DFT results

Compound; System; Theory; Remark; Mean initial-state O 1s binding-energy shift (relative to the same atoms without the defect) [eV]
glassy InGaZnO4; "13 non-hydroxyl O atoms (those within 4 Å of the defect) at interstitial H (charge -1; as a hydroxyl; nearest metals Zn at 2.5 Å, Zn at 2.6 Å, In at 2.6 Å, In at 2.8 Å and Ga at 2.9 Å)"; r2SCAN meta-GGA; "not checked against measurements; a learned potential made the glass; metals trap two of the electrons, and in HSE06 such forms are almost never as stable as charge +1; includes a lasting rearrangement of the glass; without the cell's charged background, about 0.2 eV higher per unit of positive charge"; -0.19